Computed values

ωB97M-V/SMD//B3LYP-D4 gives the reaction of H3PO4 with TaO(OH)2–OTaO(OH)2 (model compound for Ta2O5) that cleaves the Ta–O linkage in aqueous solution (6 extra explicit H2O, [etchant] = 1 M, incoming ligand coordinates to the metal first) (remark: this method missed its lab check; includes the metal's uptake of water; the metal may hold too few waters; forms with a further bridge, which can be much lower, were left out) a G(reactant complex) − G(separated reactants) at 25 °C of -121.7 kJ/mol, a ΔG of TS1 for Ta-O bond formation at 25 °C with respect to the separate reactants of -81.8 kJ/mol, a relative free energy ΔG of IM1 at 25 °C (bond still intact, new ligand other than water at the metal centre, separated reactants taken as zero) of -143.9 kJ/mol, a G(INT2) − G(separated reactants) at 25 °C (bond intact, new non-aqua ligand on the metal) of -112.6 kJ/mol, a ΔG(separated reactants → Int3, 25 °C) with the bond unbroken and a new metal-bound group other than H₂O of -85.5 kJ/mol and a ΔG‡ of TS4 (Ta–O bond scission) measured from the separated reactants at 25 °C of -77.2 kJ/mol.
r2SCAN on HSE06 geometries predicts that Y incorporated on the Al sublattice next to Cl incorporated on the O sublattice (Y_{Al}–Cl_{O}) in sapphire (alumina) (charge 0, spin 1/2, about C1 symmetry, nucleus: O with 4 Al at 1.86 to 1.99 Å, 3.13 Å from the atom with the most spin) (remark: this charge is never the stable one; in a test radical the isotropic part was over 25% off the all-electron value) has an a_iso(¹⁷O) of -62.0 MHz and an A_dip(¹⁷O) (A∥ = A_iso + 2A_dip) of -2.28 MHz.
PBE0-D3(BJ)//ωB97X-D3(BJ) predicts that the gas-phase reaction Sn(CH3)4 + CH3SH → Sn(CH3S)(CH3)3 + CH4 has a heat of reaction ΔH at 298 K of -85.8 kJ/mol.
r2SCAN+rVV10 gives isolated V atom on substrate-free 1H-WS2 single layer with two side-by-side through-thickness S divacancies (TS for passing through the sheet) an out-of-plane distance from the center plane of the sheet of 0.00 Å, a net Bader charge of V of 0.87 e, a Hirshfeld spin population of V, N↑ − N↓ of 0.15 μ_B, a net spin moment of 1 μ_B, a shortest V–W interatomic distance of 2.25 Å and a shortest V–S interatomic distance of 2.51 Å.
r2SCAN+rVV10 predicts that Be-substituted wurtzite ZnO (8.33% cation-site substitution) (film orientation (0001), biaxial strain 0%, one Zn44Be4O48 SQS, switching path: uniform, via layered hexagonal) (remark: not checked against measurements) has a switching barrier E_b of 246.2 meV per formula unit, an E_reversed − E_initial (dopants fixed in place) of 0.0 meV per formula unit and a spontaneous polarisation along c, taken as half the switched charge of 87.9 μC/cm2.
r2SCAN+rVV10 predicts that ferroelectric orthorhombic Hf0.5Zr0.5O2 (space group Pca21) with 1.56% of the anion sites occupied by S (no applied stress, random alloy modelled by one Hf16Zr16O63S SQS, single-domain, axis convention: 1 the longest axis, 3 parallel to P on the fluorite-referenced branch) (remark: not checked against measurements) has an elastic stiffness C44 of 89 GPa, an elastic stiffness C55 of 94 GPa and an elastic stiffness C66 of 130 GPa.
rev-vdW-DF2 gives CH3C(C)OH(a) → CH2C(C)OH(a) + H(a) on the Ir(100) facet (remark: this method missed its lab check) an E_a from the adsorbed reactant of 0.96 eV.
optB88-vdW on rev-vdW-DF2 geometries gives an ordered monolayer of the alkyne C8H6 (R-C≡CH → RCC* + ½ H2, R = phenyl) on clean Rh(111) (4.02 molecules/nm², 2 per cell) (remark: not checked against measurements; noisy by about 0.05 eV) a WF of the uncoated surface of 5.45 eV.